Simulation summary

- eulytine (bismuth orthosilicate): HSE06+D3 electronic dielectric constant 3.79
- Mn3O4 (manganomanganic oxide) [#141]: RPBE, under hydrostatic pressure B0 90 GPa; vs experimental value: bulk modulus 137 GPa (hausmannite, powder, isothermal, pressure derivative assumed 4, static compression)